{"compound": "clean α-Al2O3(0001) surface", "system": "C atom (bonded to 3 H and B; C-B 1.62 Å) of intact adsorbed BMe3, at a coverage of 0.73/nm²", "method": "HSE06 ΔSCF on r2SCAN+rVV10 geometries", "remark": "not checked against measurements", "core-level C 1s binding-energy shift (relative to C bonded to 3 H and B in gaseous BMe3) [eV]": -1.41}
{"compound": "Ga- and P-codoped o-Hf0.5Zr0.5O2 (Pca2₁), Ga at 6.25% and P at 6.25% of the cation sublattice", "system": "fully relaxed, single Hf14Zr14Ga2P2O64 SQS", "method": "r2SCAN", "mean static permittivity (at fixed strain)": 26.1, "static permittivity along the long axis a (at fixed strain)": 20.3, "static permittivity along b (at fixed strain)": 25.5, "static permittivity along the polar axis c (at fixed strain)": 32.6}